First-principles data

NaCl-type CsI(110) slab, d_slab = 8.1 Å / PBE+D3(BJ) / ionization energy: 5.0 eV; vs experimental value: CsI (Pm-3m): ionisation energy 6.4 eV (photoemission threshold)
Al2NP(11-20) slab in P3m1, d_slab = 8.7 Å / PW91 / ionization energy: 4.9 eV
In2Si2O7 in C2/m, (110) surface, 5.1 Å film / HSE06@PBE / ionization energy: 8.6 eV
SiSn in P-6m2, (0001) surface, 7.0 Å film, hydrogen-capped / PBEsol / ionization energy: 4.5 eV
In6Se5S, freestanding sheet / PBE0@PBE (remark: doubtful) / ionization energy: 6.9 eV
Cd2Zn3Se4Te in Imm2, (100) surface, 4.2 Å film / LAK / ionization energy: 5.8 eV
InCl(100) slab in Cmcm, d_slab = 8.6 Å / HSE06@PBE / ionization energy: 5.6 eV
GeO2, (101) surface slab, roughly 7 Å in thickness, outermost O sites occupied by S / LAK / ionization energy: 6.6 eV
MgZnHgTe3 in Imm2, (100) surface, 11.2 Å film / HSE03 / ionization energy: 5.6 eV
Si5C2Ge3(100) slab in I-4m2, d_slab = 3.6 Å / r2SCAN / ionization energy: 4.5 eV
Li2GaAlO4(010) slab in C2/m, d_slab = 4.3 Å / PBE / ionization energy: 5.3 eV
CdSnO3, (0001) surface slab, about 15 Å thick, orientation given in the ordered crystal's axes, with zinc in place of the outermost cadmium / WC / ionization energy: 7.1 eV